With r2SCAN meta-GGA, we obtain for Ca2In3 in P4/mbm, #127 a density of 4.88 g/cm³, a cohesive energy of 2.76 eV/atom and a states at Fermi level of 0.694 per eV per atom.
With DD-r2SCANH with spin-orbit coupling, we obtain for Rb2Al2Se3S in Cm, #8 an excess of the least direct gap over the band gap by DD-r2SCANH of 0.00 eV.